{"compound": "interstitial H in amorphous Ga-Zn oxide (Ga:Zn = 1:1)", "system": "162-atom sample no. 5", "method": "HSE06 (relaxed in HSE06) + transition-state theory with r2SCAN prefactors", "remark": "a learned potential made the glass; the activation energy is too high, to judge by measurements", "log10 D (cm²/s) at 100 °C, E_F at the CBM, with trapping in charge state -1": -15.0, "log10 D (cm²/s) at 200 °C, E_F at the CBM, with trapping in charge state -1": -12.2}
{"compound": "O-site vacancy in 1:5 Ga:Zn amorphous oxide (cation atomic ratio)", "system": "average over samples", "method": "r2SCAN + transition-state theory", "remark": "a learned potential made the glass; not checked against measurements", "log10 of the defect diffusion coefficient in cm²/s for charge state +2 at 100 °C": -21.4}
{"compound": "H interstitial in low-density amorphous InGaZnO₄ (5.24 g/cm³)", "system": "sample #2, 168 atoms", "method": "HSE06 (relaxed in HSE06) + transition-state theory with r2SCAN prefactors", "remark": "a learned potential made the glass; the activation energy is too high, to judge by measurements", "log10 of the defect diffusion coefficient in cm²/s for charge state +1 at 100 °C": -14.7, "log10 of the defect diffusion coefficient in cm²/s for charge state +1 at 200 °C": -12.1, "log10 of the defect diffusion coefficient in cm²/s for charge state +1 at 300 °C": -10.5, "log10 of the defect diffusion coefficient in cm²/s for charge state +1 at 400 °C": -9.3}
{"compound": "interstitial hydrogen in amorphous indium gallium zinc oxide (In:Ga:Zn = 3:1:1)", "system": "sample #2, 168 atoms", "method": "HSE06 (relaxed in HSE06) + transition-state theory with r2SCAN prefactors", "remark": "a learned potential made the glass; the activation energy is too high, to judge by measurements", "log10 of the defect diffusion coefficient in cm²/s for charge state +1 at 100 °C": -17.7, "log10 of the defect diffusion coefficient in cm²/s for charge state +1 at 200 °C": -14.1, "log10 of the defect diffusion coefficient in cm²/s for charge state +1 at 300 °C": -11.8}
{"compound": "hydrogen interstitial (H_i) in amorphous Ga-Zn oxide with Ga:Zn = 2:1", "system": "sample #7, 168 atoms", "method": "HSE06 + transition-state theory with r2SCAN prefactors", "remark": "a learned potential made the glass; the activation energy is too high, to judge by measurements", "log10 D (cm²/s) at 100 °C, E_F at the CBM, with trapping in charge state -1": -15.6, "log10 D (cm²/s) at 200 °C, E_F at the CBM, with trapping in charge state -1": -12.9, "log10 D (cm²/s) at 300 °C, E_F at the CBM, with trapping in charge state -1": -11.1, "log10 D (cm²/s) at 400 °C, E_F at the CBM, with trapping in charge state -1": -9.8}
{"compound": "hydrogen interstitial (H_i) in amorphous In-Sn oxide with In:Sn = 9:1", "system": "sample #6, 153 atoms", "method": "DD-PBE0 + transition-state theory with r2SCAN prefactors", "remark": "a learned potential made the glass; the activation energy is too high, to judge by measurements on In-Ga-Zn oxides", "log10 of the defect diffusion coefficient in cm²/s for charge state +1 at 100 °C": -20.1, "log10 of the defect diffusion coefficient in cm²/s for charge state +1 at 200 °C": -16.1, "log10 of the defect diffusion coefficient in cm²/s for charge state +1 at 300 °C": -13.4, "log10 of the defect diffusion coefficient in cm²/s for charge state +1 at 400 °C": -11.6}
{"compound": "interstitial hydrogen in amorphous indium gallium zinc oxide (In:Ga:Zn = 1:3:6)", "system": "sample #4, 154 atoms", "method": "r2SCAN + transition-state theory", "remark": "a learned potential made the glass; the activation energy is too high, to judge by measurements", "log10 D (cm²/s) at 100 °C, E_F at the CBM, with trapping in charge state -1": -13.8}
{"compound": "interstitial hydrogen in amorphous indium gallium zinc oxide (In:Ga:Zn = 5:1:6)", "system": "sample #7, 162 atoms", "method": "HSE06 (relaxed in HSE06) + transition-state theory with r2SCAN prefactors", "remark": "a learned potential made the glass; the activation energy is too high, to judge by measurements", "log10 D (cm²/s) at 200 °C, E_F at the CBM, with trapping in charge state -1": -13.1}
{"compound": "hydrogen interstitial (H_i) in amorphous In-Mg oxide with In:Mg = 5:1", "system": "sample #6, 145 atoms", "method": "DD-PBE0 + transition-state theory with r2SCAN prefactors", "remark": "a learned potential made the glass; the activation energy is too high, to judge by measurements on In-Ga-Zn oxides", "log10 of the defect diffusion coefficient in cm²/s for charge state +1 at 100 °C": -21.9, "log10 of the defect diffusion coefficient in cm²/s for charge state +1 at 200 °C": -17.6, "log10 of the defect diffusion coefficient in cm²/s for charge state +1 at 300 °C": -14.7, "log10 of the defect diffusion coefficient in cm²/s for charge state +1 at 400 °C": -12.7}
{"compound": "hydrogen interstitial (H_i) in amorphous In-Si oxide with In:Si = 5:1", "system": "sample #2, 155 atoms", "method": "r2SCAN + transition-state theory", "remark": "a learned potential made the glass; the activation energy is too high, to judge by measurements on In-Ga-Zn oxides", "log10 of the defect diffusion coefficient in cm²/s for charge state +1 at 100 °C": -17.1, "log10 of the defect diffusion coefficient in cm²/s for charge state +1 at 200 °C": -13.9, "log10 of the defect diffusion coefficient in cm²/s for charge state +1 at 300 °C": -11.9, "log10 of the defect diffusion coefficient in cm²/s for charge state +1 at 400 °C": -10.6}
{"compound": "interstitial H in amorphous In-Zn oxide (In:Zn = 1:1)", "system": "162-atom sample no. 3", "method": "HISS + transition-state theory with r2SCAN prefactors", "remark": "a learned potential made the glass; the activation energy is too high, to judge by measurements", "log10 of the defect diffusion coefficient in cm²/s for charge state +1 at 100 °C": -18.4, "log10 of the defect diffusion coefficient in cm²/s for charge state +1 at 200 °C": -14.6, "log10 of the defect diffusion coefficient in cm²/s for charge state +1 at 300 °C": -12.1, "log10 of the defect diffusion coefficient in cm²/s for charge state +1 at 400 °C": -10.5}
{"compound": "interstitial hydrogen in amorphous indium gallium zinc oxide (In:Ga:Zn = 1:3:2)", "system": "sample #3, 168 atoms", "method": "r2SCAN + transition-state theory", "remark": "a learned potential made the glass; the activation energy is too high, to judge by measurements", "log10 of the defect diffusion coefficient in cm²/s for charge state +1 at 100 °C": -22.9, "log10 of the defect diffusion coefficient in cm²/s for charge state +1 at 200 °C": -18.5}